Calculated properties

tetragonal Ca₄As₂Se (100) [I-42d] by the study of adsorption in HSE06 (starting from r2SCAN's structures) (remark: at this coverage) -> HSE06 adsorption energy of H 0.94 eV
orthorhombic Be₁₅SnSe₈S₈ [Fmm2] by DFT-r2SCAN -> ε_elec from r2SCAN 5.88